Computed values

Within ωB97M-V/SMD//B3LYP-D4, aqueous-phase scission of the silicon–nitrogen bond in SiF₃-NHCH₃ (a molecular model for SiCN) by HF (with 3 extra explicit water molecules and 1 M etchant, via an associative route) (remark: this method missed its lab check) is found to have an electronic energy of INT3 (adduct) relative to the separated reactants of -162.5 kJ/mol, an electronic energy of the fourth transition state relative to the separated reactants (Si-N breaks and 3 H transfers) of -77.8 kJ/mol and an electronic energy of the exit-channel complex relative to the separated-reactant asymptote of -175.6 kJ/mol. Within ωB97M-V/SMD//B3LYP-D4, OH⁻/N(CH₃)₄⁺ attack on the Si–O bond of Si(NH₂)(OH)₂–OSiH₃ (SiON cluster model) in water (extra explicit H2O: 3, etchant: 1 mol/L, preassociated, mechanism: associative) (remark: this method missed its lab check) is found to have an electronic energy of INT3 (adduct) relative to the separated reactants of -98.6 kJ/mol, a relative electronic energy of TS4 (Si–O bond breaking, separated reactants set to zero) of -46.5 kJ/mol and an electronic energy of the exit-channel complex relative to the separated-reactant asymptote of -92.0 kJ/mol. the cleavage of the Si–O bond in the Hf silicate model cluster SiF₃-OHf(OH)₃ by aqueous OH⁻ (with 3 extra explicit water molecules and 1 M etchant, via an associative route) was studied in ωB97M-V/SMD//B3LYP-D4 (remark: this method missed its lab check; includes the metal's uptake of water; the metal may hold too few waters; forms with a further bridge, which can be much lower, were left out), where its electronic energy of INT3 (adduct) relative to the separated reactants equals -191.6 kJ/mol, its relative electronic energy of TS4 (Si–O bond breaking, separated reactants set to zero) equals -157.4 kJ/mol and its electronic energy of the exit-channel complex relative to the separated-reactant asymptote equals -185.1 kJ/mol. the aqueous cleavage of the Si-O bond of Si(OH)2F-OSiH3 (a cluster model of SiO2) by OH⁻ (6 further explicit waters, etchant at 1 mol/L, associative path) was studied in ωB97M-V/SMD//B3LYP-D4 (remark: this method missed its lab check), where its electronic energy of INT3 (adduct) relative to the separated reactants equals -116.2 kJ/mol, its relative electronic energy of TS4 (Si–O bond breaking, separated reactants set to zero) equals -65.7 kJ/mol and its electronic energy of the exit-channel complex relative to the separated-reactant asymptote equals -97.9 kJ/mol.